DFT results

DFT (PBEsol) gives perovskite MgKF3 a Poisson's ratio (Hill average) of 0.234, a longitudinal speed of sound in a polycrystal of 6.559 km/s, a transverse speed of sound in a polycrystal of 3.863 km/s and an elastic Debye temperature of 546.5 K. When MgKF3 (Pm-3m) is measured, the Poisson's ratio is 0.233 (cubic perovskite, 293 K, Hill average of single-crystal elastic constants, ultrasonic pulse), the longitudinal speed of sound is 6.669 km/s (perovskite, single crystal, 293 K, Hill average of single-crystal constants, ultrasonic pulse), the transverse speed of sound is 3.938 km/s (cubic perovskite, 298 K, Hill average of single-crystal elastic constants, ultrasonic pulse) and the Debye temperature is 556.5 K (cubic perovskite, 293 K, from elastic constants, from room-temperature elastic constants, Hill average, ultrasonic pulse). PET-MAD-S 1.6 (machine-learned potential) predicts that zinc-blende AlP has a mean lattice thermal conductivity at 300 K of 116.2 W/(m K) and a mean lattice thermal conductivity at 300 K with a single isotope of each element of 116.2 W/(m K). As measured, it has a thermal conductivity of 92 W/(m K) (cubic). DFT (PBEsol) predicts that Sc4S3N (space group Pm-3m) has a volume of 15.7 Å³ per atom. DFT (PBE) predicts that wurtzite CdSe (space group P63mc) (remark: doubtful: it includes the strain energy of another functional's geometry) has an energy of formation of -0.62 eV per atom. In the lab, it shows a formation enthalpy of -136 kJ/mol (hexagonal).